When an additional yttrium atom in the amorphous Mo2C matrix (initially placed in the largest voids and relaxed, averaged over sites) is calculated with r²SCAN (remark: a learned potential made the glass), the Bader charge of Y (at the easiest hop's saddle) is 1.46 e, the Bader volume of Y (at the easiest hop's saddle) is 13.4 Å³, the magnetic moment of Y (at the easiest hop's saddle) is 0 μB and the distance from Y to its nearest atom (at the easiest hop's saddle) is 2.36 Å.
We ran PBEsol on r2SCAN+rVV10 geometries on a P4mm BaTiO3(001) ferroelectric capacitor with RuO2-terminated SrRuO3(001) top and bottom electrodes in short circuit (17 cation planes thick, ending in BaO, cubic perovskite SrRuO3 strained to fit the film, abrupt single-domain model, with La in place of all the outermost cations at its top interface, polarized away from the top interface, reached by spontaneous reversal from the opposite polarity) (remark: not checked against measurements; sensitive to spin; a band edge is near the Fermi level in r2SCAN+rVV10, so carriers may spill into the film; sensitive to spin in the reference capacitor) and found that its shift of the top interface's electron barrier from the stoichiometric interface's (with the stoichiometric capacitor polarized the opposite way) is 0.09 eV.
We ran r²SCAN on Ag3 Sn1 (Pmmn) (D0a, cell axes b < c < a, [100] uniaxial tensile loading, transverse and shear stresses relaxed) (remark: not checked against measurements) and found that its engineering tensile strain at the peak stress is 9.3 %.
We ran r2SCAN+rVV10//rev-vdW-DF2 on the reaction MoCp(CO)2(NO)* → MoCp(CO)(NO)* + CO* on Mo(321) precovered with 6.6 CO per nm² (surface cell area 1.67 nm²) (remark: the same calculation in rev-vdW-DF2 missed its lab check on clean surfaces' barriers; the saddle has no imaginary mode on a rigid slab) and found that its activation barrier from the adsorbed reactant is 0.47 eV, its energy of the transition state relative to the gas-phase reactant is -5.04 eV and its energy of the transition state less that on the clean surface, both relative to the gas is 1.46 eV.
When the point defect C_N in zinc-blende BN (spin state with total moment 1 μB for defect charge 0 and 0 μB for defect charge -1) is calculated with DD-r2SCAN (remark: such values missed their lab check), the vertical emission energy if radiative (electron capture at charge 0) is 4.25 eV and the vertical photoionization energy (hole release from charge 0) is 2.43 eV.
We ran r2SCAN on HSE06 geometries on Ti on Hf's site next to interstitial N in monoclinic HfO2 (P21/c) (charge +2, spin 1/2, about C1 symmetry, nucleus: O with 1 N at 1.35 Å, 1 Ti at 2.18 Å and 2 Hf at 2.30 to 2.43 Å, 1.35 Å from the atom with the most spin) and found that its quadrupole coupling eQVzz/h of ¹⁷O is -11.1 MHz and its net spin on the atom (in its Voronoi cell) is 0.135 electrons.
When an O atom (bonded to 4 Zn; 2.77 Å from the defect) at an O vacancy holding two H (charge +2; as one H on metal and a hydroxyl; the missing O was bonded to 4 Zn; nearest metals Zn at 1.9 Å, Zn at 2.0 Å, Zn at 2.4 Å, Zn at 2.7 Å and Zn at 3.5 Å) in amorphous Ga-Zn oxide (Ga:Zn = 1:5) is calculated with r²SCAN (remark: such values missed their lab check; a learned potential made the glass), the quadrupole coupling C_Q of ¹⁷O is 4.26 MHz and the field-gradient asymmetry η is 0.42.
When Sc on Zr's site next to Ti on Zr's site in monoclinic ZrO2 (P21/c) (charge 0, spin 1/2, about C1 symmetry, nucleus: Zr with 7 O at 2.04 to 2.26 Å, 2.18 Å from the atom with the most spin) is calculated with PBEsol on HSE06 geometries (remark: a lower, rearranged state exists; the isotropic part is numerically unsure by about 3 MHz; the isotropic part lacks core polarization), the isotropic ⁹¹Zr hyperfine coupling a is 7.98 MHz.
When Ir migration by the vacancy mechanism in V2N (P-31m) (on V's site, paired with a vacancy of V) is calculated with optB86b-vdW on r2SCAN geometries (remark: not checked against measurements), the solute-vacancy binding energy (positive if they attract) is 0.51 eV.
When gas-phase PH3 oxidative addition at the rhodium center of [Rh(acac)(CO)] affording [RhH(acac)(PH2)(CO)] (acac: acetylacetonate) is calculated with PW6B95-D3(BJ)//ωB97X-D3(BJ) (remark: the same calculation in ωB97M-V missed its lab check on transition metals' reaction enthalpies; the bond is only partly broken in the product), the reaction enthalpy at 298 K is -121.4 kJ/mol.
When polar orthorhombic (Pca21) HfO2 with Ca on 3.12% of the cation sites and W on 3.12% of the cation sites (stress-free, one quasi-random Hf30CaWO64 cell, lowest unconstrained path found for polarization reversal in 32 formula units) is calculated with HSE06 on r2SCAN+rVV10 geometries, the computed band gap (at the transition state) is 4.28 eV.
When B on Al's site next to interstitial H in wurtzite AlN (P63mc) (net spin 1 μB at charge 0 and 0 μB at charge -1, in a metastable form at charge -1) is calculated with HSE06 + one-dimensional multiphonon theory (remark: one charge is never the lowest (negative U); such values missed their lab check badly, and real capture can be far faster), the direct multiphonon capture cross-section at 300 K (electron capture at charge 0) is 5.4e-15 cm², the direct multiphonon capture cross-section at 150 K (electron capture at charge 0) is 7.2e-15 cm², the direct multiphonon capture cross-section at 450 K (electron capture at charge 0) is 4.6e-15 cm², the direct multiphonon capture coefficient at 300 K (electron capture at charge 0) is 1.1e-07 cm³/s and the activation energy of the capture cross-section near 300 K (electron capture at charge 0) is -0.01 eV.
When an O atom (bonded to 2 Ga and 2 Zn at 1.88 to 2.12 Å) in gallium zinc oxide (amorphous, 1 Ga per 1 Zn) (defect-free, melt-quenched sample 6) is calculated with r2SCAN with semicore states (remark: such values missed their lab check; a learned potential made the glass), the quadrupole coupling C_Q of ¹⁷O is 2.98 MHz.
When Si on As's site next to Zn on Ga's site in zinc-blende GaAs (F-43m) (charge -1, spin 1/2, about C3v symmetry, nucleus: Ga with 4 As at 2.45 to 2.46 Å, 6.18 Å from the atom with the most spin, mean of 3 alike) is calculated with r2SCAN on HSE06 geometries, the net spin on the atom (in its Voronoi cell) is 0.016 electrons.
When an additional zinc atom in the amorphous MgSiO3 matrix (total cell charge 0, mean over cells of the lowest-energy site) is calculated with PBEsol on r2SCAN geometries (remark: not checked against measurements; a learned potential made the glass), the solution energy (against bulk Zn) is 1.22 eV and the solution energy (against a free Zn atom) is -0.36 eV.
When the etch step CH3F(g) → CH3 (on 1 As) + F (on 1 In) (CH3F breaking its C-F bond) on clean (110) facet of InAs (1.57 nm² surface cell) is calculated with r2SCAN+rVV10 (remark: not checked against measurements), the activation barrier (from the adsorbed state) is 0.67 eV, the transition-state energy (relative to the separated reactants) is 0.22 eV and the reverse barrier is 1.47 eV.
When the reaction Hf(NH2)F3* → Hf(NH)F3* + H* on Hf/N-terminated HfN(100) is calculated with RPBE//rev-vdW-DF2 (remark: this method puts whole depositions too far uphill), the reaction energy (each species adsorbed separately) is -0.46 eV.
We ran HSE06 on the (B_Si + S_O) complex in alpha-quartz SiO2 (P3_221) (charge +2, spin 1/2, about C1 symmetry, nucleus: B with 3 O at 1.32 to 1.52 Å, part of the defect, 3.53 Å from the atom with the most spin) (remark: in a test radical the isotropic part was over 25% off the all-electron value) and found that its isotropic ¹¹B hyperfine coupling a is -0.62 MHz and its axial ¹¹B hyperfine coupling b (A∥ = a + 2b) is 0.60 MHz.
When a free-standing 0.76 nm thick (111) film of CoSi (P213) (12 atomic layers, unlike faces with the top one Co-terminated and cut 0.71 Å above the next Si layer, with 3 Cl atoms/nm² adsorbed in an ordered layer on the top face) is calculated with r²SCAN (remark: not checked against measurements; magnetic here, unlike the bulk, perhaps spuriously), the adsorption energy per Cl atom (against ½ Cl2, negative if bound, without zero-point energy) is -2.10 eV.
When BH2 on the (0001) surface of ruthenium precovered with 11.8 oxygen atoms per nm² (surface cell area 1.02 nm²) is calculated with r2SCAN+rVV10//rev-vdW-DF2 (remark: the same calculation in rev-vdW-DF2 missed its lab check on clean surfaces), the formation energy (against BH3(g) and H2(g)) is -1.56 eV and the change in adsorption energy from the clean surface (positive if weaker) is 0.99 eV.
When polar orthorhombic (Pca21) HfO2 with Sn on 6.25% of the cation sites ((001) film at +2% biaxial strain, one quasi-random Hf30Sn2O64 cell, lowest unconstrained path found for polarization reversal in 32 formula units) is calculated with HSE06 on r2SCAN+rVV10 geometries, the computed band gap (at the transition state) is 5.75 eV.
When Si (P6_3/mmc) (hexagonal-diamond structure, in tension along [10-10], other stresses relaxed) is calculated with r²SCAN, the volume change (at 15% tensile strain) is 9.9 %, the volume change (at 17.5% tensile strain) is 11.3 %, the volume change (at 20% tensile strain) is 12.3 %, the volume change (at 22.5% tensile strain) is 12.6 %, the volume change (at 25% tensile strain) is 13.1 % and the volume change (at 27.5% tensile strain) is 13.1 %.
When the reaction TiCpCl3* + SiI3* → TiCpCl2* + SiClI3* on Si/Ti-terminated Ti5Si3(0001) is calculated with harmonic transition-state theory on RPBE//rev-vdW-DF2 (remark: the program warned about an electronic state; the path may rise further; a much lower path may exist; only an estimate, as no saddle converged; further bonds break past the saddle), the log10 of the forward rate constant in s⁻¹ (200 °C, per site at unit coverages) is -7.1, the log10 of the forward rate constant in s⁻¹ (300 °C, per site at unit coverages) is -3.7 and the log10 of the forward rate constant in s⁻¹ (400 °C, per site at unit coverages) is -1.2.
We ran LDA on wurtzite-structure AlN containing 4.17 at.% gallium and 4.17 at.% gadolinium relative to total cations (cell and ions relaxed to zero stress, single Al44Ga2Gd2N48 SQS cell) and found that its static permittivity perpendicular to c (at fixed strain) is 8.55 and its static permittivity along c (at fixed strain) is 10.08.
We ran HISS on a single oxygen vacancy near the interface between (100)-oriented orthorhombic Hf0.5Zr0.5O2 and the amorphous Al2O3 beneath it (d = 0.1 Å from interface 2 into a-Al2O3, first shell 2 Al / 1 Hf / 1 Zr) (remark: one site in one model; a metastable level in HSE06; a lower structure may be missing; the same calculation in HSE06 missed its lab check) and found that its transition level above valence band of orthorhombic Hf0.5Zr0.5O2 (+2/+1) is 5.12 eV.
When aqueous Ta-O scission with HF as the etching species (TaO(OH)2-OTaO(OH)2 cluster for Ta2O5) (explicit solvation by 2 further H2O, 1 mol dm⁻³ etchant, mechanism in which the metal first coordinates the new ligand) is calculated with PBE0-D3(BJ)/SMD//B3LYP-D4 (remark: this method missed its lab check; the vibrations don't confirm a saddle; the metal has fewer neighbors than in many solids, so may react far more easily than its film; the metal may hold too few waters; ωB97M-V's barriers on metals are below measured ones; forms with a further bridge, which can be much lower, were left out), the Gibbs energy barrier at 25 °C (largest rise from the reactants or any minimum reached first) is 62.1 kJ/mol and the log10 of the Eyring rate per bond in s⁻¹ (25 °C, 1 mol/L of etchant) is 1.9.
When the (Si_Al + Si_Al) complex in B3 AlAs (lowest-energy configuration for each charge state) is calculated with r²SCAN (remark: the pair may not be bound; not checked against measurements), the relaxation volume (charge +2, Fermi level at the valence band top) is -7.0 Å³, the relaxation volume (charge +2, Fermi level at the conduction band bottom) is -13.3 Å³, the slope of the formation energy with tensile biaxial strain in the (001) plane (charge +2, Fermi level at the valence band top, minimum over orientations) is 33 meV/%, the slope of the formation energy with tensile biaxial strain in the (001) plane (charge +2, Fermi level at the valence band top, maximum over orientations) is 38 meV/%, the slope of the formation energy with tensile strain under uniaxial stress along [110] (charge +2, Fermi level at the valence band top, minimum over orientations) is 16 meV/% and the slope of the formation energy with tensile strain under uniaxial stress along [110] (charge +2, Fermi level at the valence band top, maximum over orientations) is 20 meV/%.
We ran rev-vdW-DF2 on the reaction AlH3(N(CH3)3)* → AlH2(N(CH3)3)* + H* on Rh(111) precovered with 6.0 Cl per nm² (surface cell area 1.01 nm²) (remark: the saddle has no imaginary mode on a rigid slab; the saddle is mainly another motion than the bond's breaking) and found that its Al-H distance in the transition state (breaking bond) is 1.91 Å, its net Bader charge on the adsorbate in the transition state is 1.24 e and its zero-point correction to the forward barrier is -0.04 eV.
When Ge on C's site next to S on C's site in C (Fd-3m) (charge -1, spin 1/2, about Cs symmetry, nucleus: C with 4 C at 1.53 to 1.55 Å, 2.36 Å from the atom with the most spin, mean of 2 alike) is calculated with HSE06, the isotropic ¹³C hyperfine coupling a is 26.0 MHz, the axial ¹³C hyperfine coupling b (A∥ = a + 2b) is 1.25 MHz, the net spin on the atom (in its Voronoi cell) is 0.018 electrons, the net s spin on the atom (in its PAW sphere) is 0.003 electrons and the net p spin on the atom (in its PAW sphere) is 0.005 electrons.
When an O atom (bonded to 2 Ga and 1 Zn; 2.50 Å from the defect) at an O vacancy holding one H (charge -1; as H on metal; the missing O was bonded to 3 Ga; nearest metals Ga at 1.7 Å, Ga at 2.0 Å, Ga at 2.2 Å, Ga at 3.0 Å and Zn at 3.3 Å) in a-InGaZnO4 obtained at a quenching rate of 3 K ps⁻¹ is calculated with r²SCAN (remark: such values missed their lab check; a learned potential made the glass; metals trap two of the electrons, and in HSE06 such forms are almost never as stable as charge +1), the quadrupole coupling C_Q of ¹⁷O is 4.98 MHz and the field-gradient asymmetry η is 0.46.
We ran optB88-vdW//rev-vdW-DF2 on the reaction Co(acac)3* → Co(CH3C(O)CHC(CH2)O)(acac)2* + H* on Si-terminated CoSi2(111) precovered with 2.0 acac per nm² (1.49 nm² cell, acac: acetylacetonate) (remark: the same calculation in rev-vdW-DF2 missed its lab check on clean surfaces' barriers) and found that its activation barrier from the adsorbed reactant is 1.34 eV and its energy of the transition state relative to the gas-phase reactant is 0.03 eV.
We ran DD-PBE0 on HSE06 geometries on As on N's site next to Mn on Ga's site in wurtzite GaN (P63mc) (charge +1, spin 3/2, about Cs symmetry, nucleus: Ga with 4 N at 1.94 to 1.98 Å, 3.29 Å from the atom with the most spin, mean of 2 alike) (remark: the isotropic part lacks core polarization) and found that its isotropic ⁶⁹Ga hyperfine coupling a is 29.7 MHz and its axial ⁶⁹Ga hyperfine coupling b (A∥ = a + 2b) is 1.73 MHz.